First-principles data

Crystal, Space group, Case, Method, Result
Zr7N8, Cmcm, -, r2SCAN, mass density 6.82 g/cc; energy above the convex hull of competing phases 9 meV per atom; cohesive energy 7.09 eV per atom; Fermi-level density of states 0.20 per eV per atom
TiPt3Sb5, P1, -, r²SCAN+rVV10, mass density 10.29 g/cc; energy above the convex hull of competing phases 86 meV per atom; cohesive energy 4.70 eV per atom; Fermi-level density of states 0.10 per eV per atom
Mn4CN, P4_122, -, r²SCAN+rVV10, mass density 6.10 g/cc; energy above the convex hull of competing phases 101 meV per atom; cohesive energy 4.61 eV per atom; Fermi-level density of states 0.40 per eV per atom
GaP3N6, Pna2_1, -, r²SCAN+rVV10, mass density 3.72 g/cc; energy above the convex hull of competing phases -68 meV per atom; cohesive energy 4.83 eV per atom
Co2Pd3Zn4, I4/mmm, -, r2SCAN, mass density 9.75 g/cc; cohesive energy 3.45 eV per atom; Fermi-level density of states 0.384 per eV per atom
CuGa3O5, P-6m2, non-spin-polarized, r2SCAN, mass density 6.10 g/cc; cohesive energy 4.72 eV per atom
InTaS4, P2_1, -, r²SCAN+rVV10, mass density 5.09 g/cc; energy above the convex hull of competing phases 324 meV per atom; cohesive energy 4.50 eV per atom; Fermi-level density of states 0.02 per eV per atom
V3CP, Pnma, -, r2SCAN, mass density 5.74 g/cc; energy above the convex hull of competing phases 56 meV per atom; cohesive energy 5.75 eV per atom; Fermi-level density of states 0.70 per eV per atom